DFT results

Compound; Space group; Theory; Result
AlReSi; P4/nmm; r²SCAN; "ρ_calc 9.89 g/cm^3; ΔE vs. competing phases -126 meV atom⁻¹; cohesive energy (E_coh) 5.79 eV atom⁻¹"
LiFe2Rh3O8; P4332; r²SCAN+U; "ρ_calc 6.20 g/cm^3; ΔE vs. competing phases 11 meV atom⁻¹"
CuSbTe2; P63mc; r²SCAN; "ρ_calc 6.42 g/cm^3; ΔE vs. competing phases 34 meV atom⁻¹; cohesive energy (E_coh) 2.82 eV atom⁻¹"
CuPN2; I-42d; r²SCAN+rVV10; "ρ_calc 5.35 g/cm^3; ΔE vs. competing phases -14 meV atom⁻¹; cohesive energy (E_coh) 4.64 eV atom⁻¹"